Task: estimate the PBEsol + Boltzmann transport with a constant mean free path result for CaAg2 intermetallic (Imma, orthorhombic) (structure optimized with r2SCAN, axes chosen so that c > b > a) (remark: the same calculation in r2SCAN missed its lab check).
Answer: low-field ordinary Hall constant at 295 K for a field applied along the a direction (positive if hole-like) -6.80 ×10⁻¹⁰ m³/C, ordinary low-field Hall coefficient R_H for B ∥ b at 295 K (negative for electrons) -2.13 ×10⁻¹⁰ m³/C, normal Hall coefficient at 295 K in a weak magnetic field parallel to c (negative for n-type conduction) -2.82 ×10⁻¹⁰ m³/C and 295 K ordinary Hall coeff. (low field, avg. over directions, − for electrons, + for holes) -3.92 ×10⁻¹⁰ m³/C

Task: estimate the PBEsol + Boltzmann transport with a constant relaxation time result for Rh2Ga9 intermetallic (Pc, monoclinic) (structure optimized with r2SCAN, axes chosen so that c > a > b) (remark: the same calculation in r2SCAN missed its lab check on Hall coefficients for a constant mean free path).
Answer: 295 K ordinary Hall coeff. (low field, avg. over directions, − for electrons, + for holes) -0.291 ×10⁻¹⁰ m³/C

Q: What does HSE06 + Boltzmann transport with a constant mean free path give for Ta2Be intermetallic (I4/mcm, tetragonal) (r2SCAN-relaxed structure) (remark: the same calculation in r2SCAN missed its lab check)?
A: The low-field ordinary Hall constant at 295 K for a field applied along the a direction (positive if hole-like) is 1.98 ×10⁻¹⁰ m³/C, the normal Hall coefficient at 295 K in a weak magnetic field parallel to c (negative for n-type conduction) is 6.79 ×10⁻¹⁰ m³/C and the 295 K ordinary Hall coeff. (low field, avg. over directions, − for electrons, + for holes) is 3.59 ×10⁻¹⁰ m³/C.

Q: What does r2SCAN+SOC + Boltzmann transport with a constant mean free path give for barium copper phosphide (BaCuP) (P63/mmc, hexagonal) (r2SCAN-relaxed structure) (remark: the same calculation in r2SCAN missed its lab check; the mean Hall coefficient's sign depends on the scattering that is assumed; so anisotropic that a polycrystal's value can lie far from the mean)?
A: The low-field ordinary Hall constant at 295 K for a field applied along the a direction (positive if hole-like) is -47.2 ×10⁻¹⁰ m³/C, the normal Hall coefficient at 295 K in a weak magnetic field parallel to c (negative for n-type conduction) is 30.4 ×10⁻¹⁰ m³/C and the 295 K ordinary Hall coeff. (low field, avg. over directions, − for electrons, + for holes) is -21.3 ×10⁻¹⁰ m³/C.

Q: What does r2SCAN+SOC + Boltzmann transport with a constant mean free path give for cesium silver chloride (CsAgCl3) (I4/mmm, tetragonal) (r2SCAN-relaxed structure) (remark: the same calculation in r2SCAN missed its lab check; without dispersion, so weakly bound layers or chains may lie too far apart; the mean Hall coefficient's sign depends on the scattering that is assumed; so anisotropic that a polycrystal's value can lie far from the mean)?
A: The low-field ordinary Hall constant at 295 K for a field applied along the a direction (positive if hole-like) is 21.3 ×10⁻¹⁰ m³/C, the normal Hall coefficient at 295 K in a weak magnetic field parallel to c (negative for n-type conduction) is -52.8 ×10⁻¹⁰ m³/C and the 295 K ordinary Hall coeff. (low field, avg. over directions, − for electrons, + for holes) is -3.40 ×10⁻¹⁰ m³/C.

Q: What does PBEsol + Boltzmann transport with a constant relaxation time give for Li2Ca intermetallic (Fd-3m, cubic) (r2SCAN-relaxed structure) (remark: the same calculation in r2SCAN missed its lab check on Hall coefficients for a constant mean free path)?
A: The ordinary low-field Hall coefficient R_H at 295 K (negative for electrons) is -1.69 ×10⁻¹⁰ m³/C.

Task: estimate the HSE06 + Boltzmann transport with a constant mean free path result for T2-phase B2GeTa5 (r2SCAN-relaxed structure) (remark: the same calculation in r2SCAN missed its lab check).
Answer: low-field ordinary Hall constant at 295 K for a field applied along the a direction (positive if hole-like) 4.44 ×10⁻¹⁰ m³/C, normal Hall coefficient at 295 K in a weak magnetic field parallel to c (negative for n-type conduction) 4.81 ×10⁻¹⁰ m³/C and 295 K ordinary Hall coeff. (low field, avg. over directions, − for electrons, + for holes) 4.56 ×10⁻¹⁰ m³/C

Task: estimate the LAK + Boltzmann transport with a constant mean free path result for A15 V3Sb (Pm-3n) (r2SCAN structure) (remark: the same calculation in r2SCAN missed its lab check).
Answer: ordinary low-field Hall coefficient R_H at 295 K (negative for electrons) 9.67 ×10⁻¹⁰ m³/C

Q: What does LAK + Boltzmann transport with a constant relaxation time give for Y5Si3 (P63/mcm) (r2SCAN structure) (remark: the same calculation in r2SCAN missed its lab check on Hall coefficients for a constant mean free path)?
A: The low-field ordinary Hall constant at 295 K for a field applied along the a direction (positive if hole-like) is -17.9 ×10⁻¹⁰ m³/C, the normal Hall coefficient at 295 K in a weak magnetic field parallel to c (negative for n-type conduction) is -26.5 ×10⁻¹⁰ m³/C and the 295 K ordinary Hall coeff. (low field, avg. over directions, − for electrons, + for holes) is -20.8 ×10⁻¹⁰ m³/C.

Q: What does LAK + Boltzmann transport with a constant relaxation time give for zirconium aluminum nitride (Zr3AlN) (Cmcm, orthorhombic) (crystal structure from r2SCAN, cell edges a, c, b in order of increasing length) (remark: the same calculation in r2SCAN missed its lab check on Hall coefficients for a constant mean free path; so anisotropic that a polycrystal's value can lie far from the mean)?
A: The low-field ordinary Hall constant at 295 K for a field applied along the a direction (positive if hole-like) is 13.8 ×10⁻¹⁰ m³/C, the ordinary low-field Hall coefficient R_H for B ∥ b at 295 K (negative for electrons) is 0.828 ×10⁻¹⁰ m³/C, the normal Hall coefficient at 295 K in a weak magnetic field parallel to c (negative for n-type conduction) is -2.49 ×10⁻¹⁰ m³/C and the 295 K ordinary Hall coeff. (low field, avg. over directions, − for electrons, + for holes) is 4.04 ×10⁻¹⁰ m³/C.

Q: What does r2SCAN+SOC + Boltzmann transport with a constant mean free path give for parkerite-type Bi2Ni3Se2 (crystal structure from r²SCAN, lattice constants ordered c < b < a) (remark: the same calculation in r2SCAN missed its lab check)?
A: The 295 K ordinary Hall coeff. (low field, avg. over directions, − for electrons, + for holes) is -0.349 ×10⁻¹⁰ m³/C.

Q: What does r2SCAN + Boltzmann transport with electron-phonon scattering give for L12 LaPd3 (remark: this method missed its lab check on Hall coefficients for a constant mean free path)?
A: The ordinary low-field Hall coefficient R_H at 295 K (negative for electrons) is 1.69 ×10⁻¹⁰ m³/C and the lattice-scattering-limited Hall mobility at 295 K is 22 cm²/Vs.

Q: What does PBEsol + Boltzmann transport with a constant relaxation time give for nickel palladium silicide (NiPdSi) (P-62m, hexagonal) (r2SCAN-relaxed structure) (remark: the same calculation in r2SCAN missed its lab check on Hall coefficients for a constant mean free path; the mean Hall coefficient's sign depends on the scattering that is assumed)?
A: The low-field ordinary Hall constant at 295 K for a field applied along the a direction (positive if hole-like) is 3.06 ×10⁻¹⁰ m³/C, the normal Hall coefficient at 295 K in a weak magnetic field parallel to c (negative for n-type conduction) is -9.85 ×10⁻¹⁰ m³/C and the 295 K ordinary Hall coeff. (low field, avg. over directions, − for electrons, + for holes) is -1.24 ×10⁻¹⁰ m³/C.

Task: estimate the LAK + Boltzmann transport with a constant relaxation time result for L12 Pt3In (Pm-3m) (r2SCAN structure) (remark: the same calculation in r2SCAN missed its lab check on Hall coefficients for a constant mean free path).
Answer: ordinary low-field Hall coefficient R_H at 295 K (negative for electrons) 2.70 ×10⁻¹⁰ m³/C

Q: What does LAK + Boltzmann transport with a constant relaxation time give for Lu2Ni2In (P4/mbm) (r2SCAN structure) (remark: the same calculation in r2SCAN missed its lab check on Hall coefficients for a constant mean free path)?
A: The low-field ordinary Hall constant at 295 K for a field applied along the a direction (positive if hole-like) is -1.65 ×10⁻¹⁰ m³/C, the normal Hall coefficient at 295 K in a weak magnetic field parallel to c (negative for n-type conduction) is -3.00 ×10⁻¹⁰ m³/C and the 295 K ordinary Hall coeff. (low field, avg. over directions, − for electrons, + for holes) is -2.10 ×10⁻¹⁰ m³/C.

Q: What does r2SCAN+SOC + Boltzmann transport with a constant mean free path give for Hf2Au intermetallic (I4/mmm, tetragonal) (r2SCAN-relaxed structure) (remark: the same calculation in r2SCAN missed its lab check)?
A: The low-field ordinary Hall constant at 295 K for a field applied along the a direction (positive if hole-like) is 7.74 ×10⁻¹⁰ m³/C, the normal Hall coefficient at 295 K in a weak magnetic field parallel to c (negative for n-type conduction) is 2.71 ×10⁻¹⁰ m³/C and the 295 K ordinary Hall coeff. (low field, avg. over directions, − for electrons, + for holes) is 6.06 ×10⁻¹⁰ m³/C.